We ran DFT-r2SCAN on LiTaO2F2 (Cmmm) and found that its density is 6.35 g/cm³, its energy above competing phases is 68 meV/atom and its cohesive energy is 6.00 eV/atom.
We ran DFT-r2SCAN on Mn5Ge3N8 (P2221) and found that its density is 5.42 g/cm³, its energy above competing phases is 43 meV/atom, its cohesive energy is 4.54 eV/atom and its states at Fermi level is 0.12 per eV per atom.
We ran DFT-r2SCAN on Na3La3Sn2Ge (Pmc21) and found that its density is 5.01 g/cm³, its cohesive energy is 3.42 eV/atom and its states at Fermi level is 0.09 per eV per atom.
We ran DFT-r2SCAN on Na8Fe3S8 (C2) and found that its density is 2.49 g/cm³ and its cohesive energy is 3.52 eV/atom.
We ran rev-vdW-DF2 on PbLuAuSe3 (C2/m) and found that its density is 8.40 g/cm³ and its energy above competing phases is 68 meV/atom.
When SrIBr (P-62m) is calculated with r2SCAN+rVV10, the density is 4.93 g/cm³, the energy above competing phases is 15 meV/atom and the cohesive energy is 3.80 eV/atom.
We ran DFT-r2SCAN on NpReB4 (Cmmm) (ISPIN = 1) and found that its density is 12.88 g/cm³, its cohesive energy is 6.52 eV/atom and its states at Fermi level is 0.605 per eV per atom.
When Lu2Co3Be14 (R-3m) is calculated with DFT-r2SCAN, the density is 5.58 g/cm³, the energy above competing phases is 13 meV/atom, the cohesive energy is 4.19 eV/atom and the states at Fermi level is 0.37 per eV per atom.
When V5Si3N (P63/mcm) is calculated with DFT-r2SCAN, the density is 5.52 g/cm³, the energy above competing phases is -12 meV/atom, the cohesive energy is 5.46 eV/atom and the states at Fermi level is 0.65 per eV per atom.
When Yb3TlC (Pm-3m) is calculated with DFT-r2SCAN, the density is 10.48 g/cm³, the energy above competing phases is 38 meV/atom, the cohesive energy is 3.49 eV/atom and the states at Fermi level is 2.25 per eV per atom.
When CdI2-type VCl2 is calculated with DFT-PBE, the density is 2.72 g/cm³, the energy above competing phases is -49 meV/atom and the cohesive energy is 3.97 eV/atom. As measured, VCl2 (P-3m1) has a density of 3.09 g/cm³ (hexagonal) and a cohesive energy of 3.98 eV per atom (heats of formation).
When KZn2(BO3)Br2 (R32) is calculated with DFT-r2SCAN, the density is 3.19 g/cm³, the energy above competing phases is -10 meV/atom and the cohesive energy is 4.28 eV/atom.
We ran r2SCAN+rVV10 on Y3Tc5NiSi6 (F222) and found that its density is 6.56 g/cm³, its energy above competing phases is 46 meV/atom, its cohesive energy is 6.04 eV/atom and its states at Fermi level is 0.80 per eV per atom.
When Cs2Co2O5 (Cmce) is calculated with r2SCAN+rVV10, the density is 4.40 g/cm³, the energy above competing phases is 105 meV/atom and the cohesive energy is 4.22 eV/atom.
We ran DFT-r2SCAN on RbPdAuCl4 (P21/c) and found that its density is 4.44 g/cm³, its energy above competing phases is 37 meV/atom and its cohesive energy is 2.95 eV/atom.
When Sr4Cu3GaO8 (I4/mmm) is calculated with DFT-r2SCAN, the density is 5.52 g/cm³, the energy above competing phases is 73 meV/atom and the cohesive energy is 4.84 eV/atom.